Simulation summary

m-hafnium oxide, Si–Ti defect pair (SiHf–TiHf), charge +1, spin 1/2, about C1 symmetry, nucleus: Hf with 7 O at 2.05 to 2.23 Å, 3.71 Å from the atom with the most spin by hybrid DFT (HSE06) (remark: a lower, rearranged state exists; the isotropic part lacks core polarization) → smallest-magnitude principal value of the ¹⁷⁷Hf hyperfine tensor -7.77 MHz, intermediate-magnitude principal value of the ¹⁷⁷Hf hyperfine tensor -8.35 MHz, largest-magnitude principal value of the ¹⁷⁷Hf hyperfine tensor -8.74 MHz